Simulation summary

1. Ni2Ge (space group P63/mmc): r2SCAN density of states within about 0.2 eV of the Fermi level 0.586 states/eV per atom
2. VMgF6 (space group Cm): PBEsol largest spin moment on one atom 0.895 μB, energy relative to the C2/m order with 100% unlike pairs 63.34 meV/atom
3. CO2 (space group Pnma), at 1.5 GPa: r2SCAN+D3(BJ) hole mass (harmonic mean over directions) 3.296 m_e
4. Ca4N2Se (space group Cmcm): PET-OMat-S (machine-learned potential) formation energy -1.16 eV per atom